In$_{2}$Ga$_{2}$PAs$_{3}$ (No. 25), neutral In$_{\mathrm{P}}$ center, 32-atom supercell by DFT-PBE -> mean outward relaxation of the nearest neighbours around the defect 0.196 Å, largest atomic shift in the host crystal 0.257 Å
GeSi$_{2}$C$_{2}$Sn (No. 8) by DFT-PBE (remark: doubtful: it includes the strain energy of another functional's geometry) -> E$_{form}$ 0.43 eV per atom
TiTaNb2C4 (P4mm) by DFT-r2SCAN -> E$_{form}$ -0.82 eV per atom
Cd$_{3}$SSe$_{2}$ (100) (No. 119), 6.5 Å slab by DFT-PBEsol -> calculated direct band gap 1.478 eV
Zr$_{2}$O$_{2}$STe (100) (No. 4), 5.8 Å slab by DFT-PBE -> conduction band minimum below the vacuum level 3.96 eV
W$_{2}$S$_{3}$Se (No. 8), sheet, 1L by HSE06@PBE -> calculated direct band gap 2.437 eV
Sb$_{2}$NbAsO$_{10}$ (No. 38) by DFT-PBE -> CBM effective mass 0.48 m₀
Hf$_{5}$Al$_{2}$C$_{3}$ (No. 166) by PET-MAD-S 1.6 (machine-learned potential) -> bulk modulus K 142 GPa
tetragonal ZrO$_{2}$ by DFT-PBE -> calculated width of the largest electronic gap close to E$_{F}$ 4.052 eV, calculated HOMO-LUMO energy gap ΔE$_{HL}$ 4.052 eV [experimental value: band gap 5.8 eV (tetragonal)]
LiAg2Cd, (110) film, about 9 Å thick, with Pb for the outermost Cd by DFT-PBEsol (remark: doubtful) -> DOS near E$_{F}$ (about ±0.2 eV) 0.384 states/eV per atom
BaCu$_{3}$Ga$_{4}$ (No. 123), Co$_{\mathrm{Cu}}$ center (8-fold site), 16.7% Co doping by DFT-PBE -> DOS near E$_{F}$ (about ±0.4 eV) 0.516 states/eV per atom
InAlSbBi (11$\bar{2}$0) (No. 160), 4.6 Å slab by DFT-PBE -> surface formation energy 0.31 J/m^2